Task: estimate the DFT-HSE06 result for an O vacancy near the interface of HfO2 on GaAs(110) (5.4 Å into the amorphous HfO2 from interface 1, the upper (110) face of GaAs against HfO2, at a site bonded to 3 Hf) (remark: one site in one model; a metastable level; the glass itself may hold the carrier; not converged with the cell's size; a lower structure may be missing; this method missed its lab check).
Answer: transition level above valence band of GaAs (+2/+1) 1.13 eV, transition level below conduction band of GaAs (+2/+1) 0.12 eV, transition level above valence band of amorphous HfO2 (+2/+1) 4.54 eV and transition level below conduction band of amorphous HfO2 (+2/+1) 1.02 eV